compound & case & method & Bader charge of the reacting Co atom at the transition state [e] & Bader charge of the reacting C atom at the transition state [e] & Bader charge of the reacting H atom at the transition state [e] \\
\hline
bare Co(0001) surface & reaction HfCp2Cl2 → C10H9Cl2Hf* + H* (by C-H scission; HfCp2Cl2 = dichlorobis(cyclopentadienyl)hafnium), A = 0.84 nm² per cell & r2SCAN+rVV10 & 0.11 & -0.36 & -0.10 \\